Calculated properties

Formula  Symmetry  Case  Theory  Remark  E_surf [J/m2]
TmTi₂Pd₉(113) slab  P4/mmm  -  r2SCAN  -  1.79
Fe₄Al₃Ge(110) slab  P4/mmm  -  r2SCAN  -  1.26
CaGe₃O₄(21-30) slab  P-62c  -  r2SCAN  -  0.44
ReIr(10-10) slab  P-6m2  -  r2SCAN  -  3.32
ZrMnSi₂(001) slab  Immm  -  r2SCAN  -  1.98
YGa3N4  Cm  (010) surface  r2SCAN  -  1.06
TiVC(301) slab  I-42d  -  PBEsol  -  3.12
Cs₂AsTe₃(110) slab  P2₁/c  -  r²SCAN+rVV10  -  0.28
Fe₅Ge(0001) slab  P-3m1  -  r²SCAN+rVV10  -  2.27
AgCuZnSiTe₄(110) slab  I-4  -  r²SCAN+rVV10  -  0.59
HfTa₁₁Si₂₄(111) slab  C2  -  r2SCAN  -  2.05
ScTiP(001) slab  P4/nmm  -  r2SCAN  -  1.28
Ag₂BeSiS₄(230) slab  Pc  -  r2SCAN  perhaps lowered by a distortion  0.33
SnIr₂O₆(001) slab  C2/m  -  r²SCAN+rVV10  -  1.37
Zr₂Mn₃Ni(11-23) slab  R-3m  -  r2SCAN  -  1.96
Ga₁₅BN₁₆(100) slab  Im-3m  -  r2SCAN  perhaps lowered by a distortion  0.78
AuAlSe₂(110) slab  P4₂/m  -  r²SCAN+rVV10  -  0.41
Lu7Bi8ScO32  I222  (110) surface  r2SCAN  may be polar  1.16
W₃₁In(110) slab  Fm-3m  -  r2SCAN  -  3.36
Ca3Al2TiSi3O13F2  Cc  (010) surface  r2SCAN  perhaps lowered by a distortion  2.23
PtICl  P-1  (100) surface  r²SCAN+rVV10  -  0.14
Y₄C₅(100) slab  Pbam  -  r2SCAN  -  1.39
Hf₂Ni₃Al₅(111) slab  Cmc2₁  spin-paired calculation  r2SCAN  -  2.10
Ba₄Nb₂O₉(10-11) slab  P6₃/m  -  r2SCAN  perhaps lowered by a distortion  0.87
Sr₃Ga₂O₆(101) slab  I4/mmm  -  r2SCAN  -  0.93
WRu5  P-62m  (10-13) surface  r2SCAN  -  3.19
Rh₅InGa₄(111) slab  P4/mmm  -  r2SCAN  -  1.56
Er2Co2Sn  Cmmm  (041) surface  r2SCAN  -  1.26
Ti6GaSi  P-6m2  (20-21) surface  r2SCAN  -  2.03
BaCu₂O₂(103) slab  I4₁/amd  -  PBEsol  -  0.68
Sc₂InN(10-12) slab  P6₃/mmc  -  PBEsol  -  1.47
RuBe2  P63/mmc  (10-11) surface  r2SCAN  -  2.77